Computed values

r2SCAN+rVV10 with HSE06 band edges predicts that Fm-3m LiF(100) on P4mm PbTiO3(100) has a barrier height for holes going from the film to the substrate of -3.80 eV and a barrier height for electrons going from the substrate to the film of 5.20 eV.